| compound | symmetry | system | method | remark | result |
|---|---|---|---|---|---|
| Mg<sub>3</sub>SnSSe<sub>3</sub> | Cm | - | r2SCAN meta-GGA | - | strong optical absorption onset E<sub>onset</sub> at 10 μm⁻¹ 2.427 eV; reflectance R at λ = 589 nm 30.92 %; 589 nm refractive index 3.505; Im(ñ) at 589 nm 0.009; 193 nm refractive index 1.809; Im(ñ) at 193 nm 1.815 |
| Y<sub>8</sub>C<sub>3</sub>NSe<sub>4</sub> | R-3m | - | DFT (PBEsol) | - | elastic constant C<sub>33</sub> 200.1 GPa; elastic constant C<sub>44</sub> 84.67 GPa; Poisson's ratio (Voigt–Reuss–Hill average) 0.220 |
| Cs<sub>2</sub>Ru<sub>4</sub>AsP<sub>3</sub> | Amm2 | - | r2SCAN meta-GGA | - | polycrystalline transverse sound velocity 2.285 km s⁻¹; Debye temperature Θ<sub>D</sub> from the average sound velocity 264.4 K |
| Sn3Ge4 | C2/m | (001) surface, 12.8 Å film, hydrogen-capped | HISS | - | calculated minimum direct band gap 1.371 eV |
| Sn<sub>2</sub>PtS<sub>2</sub>Se<sub>4</sub> | P3m1 | neutral S-site vacancy (V<sub>S</sub>) (next to 3 Sn), periodic cell with 36 atoms | r2SCAN+rVV10 | - | average outward movement of the atoms coordinating the defect site 0.018 Å; largest host-atom relaxation distance 0.691 Å |
| YGaAl<sub>2</sub> | P4/mmm | Sn-for-Al substitution (Sn<sub>Al</sub>), 1/16 substitution | MACE-MPA-0 (machine-learned potential) | - | substitutional energy 0.07 eV |
| CdZn<sub>2</sub>STe<sub>2</sub>(11-20) surface | P3m1 | t<sub>film</sub> = 4.2 Å | HSE12 | doubtful: it includes the strain energy of another functional's geometry | surface energy 0.24 J m⁻² |
| Pt2Au4GaSn5 | P1 | middle pair | PET-OMat-S (machine-learned potential) | - | energy change ΔE on forming the pair from isolated defects 0.037 eV |